Computed values

Calculations on SiHSiH_ads on ruthenium (10-11) with optB88-vdW//rev-vdW-DF2 (remark: the same calculation in rev-vdW-DF2 missed its lab check; an adsorbate has partly split) yield a formation energy (against SiH4(g) and H2(g)) of -4.40 eV.